First-principles data

compound; symmetry; case; method; remark; result
HfFeRhAl; -; (110) film, about 9 Å thick; HSE06 hybrid DFT; -; theoretical band gap 0.00 eV
Sc₃Hf₉Al₂₂Ga₂; P1; two solute atoms far from each other; HSE06 hybrid DFT; -; density of states within about 0.4 eV of the Fermi level 0.275 states/eV per atom
CrAg₈; I4/mmm; -; r2SCAN meta-GGA; -; volume 17.2 Å³ per atom
BaCaGa(101); P4/nmm; 4.3 Å thick film; HSE06 hybrid DFT; -; theoretical band gap 0.00 eV
Ba3Sr2In4; P-3m1; Hf substituting for Sr, 1 in 8; DFT (PBEsol); -; density of states within about 0.4 eV of the Fermi level 0.744 states/eV per atom
Nb₂W₂S₅Se₃; P1; Te on the Se site (TeSe) (site 3 of 3), 1 of 6 replaced; rVV10; -; density of states within about 0.4 eV of the Fermi level 0.419 states/eV per atom
TaSi₂C₃; Cm; -; optB88-vdW; -; density of states within about 0.4 eV of the Fermi level 0.272 states/eV per atom
WTiMo₂S₈; Pmm2; Sc on the Mo site (ScMo) (site 2 of 2), 1 of 4 replaced; PET-OMAD-S (machine-learned potential); doubtful: it includes the strain energy of another functional's geometry; substitution energy -0.27 eV